DFT results

Within HSE, H_i near the HfO2/GaAs(110) interface (1.9 Å into the GaAs from interface 2, the lower (110) face of GaAs against HfO2, bonded to 1 As + 1 Ga at charge +1, bonded to 1 Ga at charge -1) (remark: one site in one model; a metastable level; includes a wider rearrangement of the stack; not converged with the cell's size; this method missed its lab check; includes rebonding) is found to have a vertical level above valence band of GaAs (charge 0 to -1) of 1.26 eV, a relaxation energy after the vertical transition (charge 0 to -1) of 1.25 eV and a mass-weighted displacement ΔQ between the charge states (0/-1) of 15.6 amu^½ Å.